Q: What does PBEsol+SOC give for FeIr₃ (No. 139)?
A: The near-Fermi-level density of states (DOS, window half-width ≈ 0.2 eV) is 1.078 states/eV per atom, the largest single-site spin moment (m_max) is 2.563 μB and the largest absolute orbital contribution to an atom's magnetic moment is 0.088 μB.

Task: estimate the MACE-MPA-0+D3(BJ) (machine-learned potential) result for K₃BO₃ (No. 176).
Answer: softest optical mode frequency at q = 0 (negative if unstable) 58.50 cm^-1

Task: estimate the TM result for BeCdSeTe (No. 9).
Answer: energy relative to the composition-weighted average of Be₂SeTe and Cd₂SeTe in their I4̄2d forms 14.86 meV atom⁻¹

Q: What does DFT-LDA give for YIn₃N₄ (No. 215) (remark: doubtful: the k-mesh, or the interpolation on it, may be too coarse)?
A: The mean clamped-ion dielectric constant is 8.285.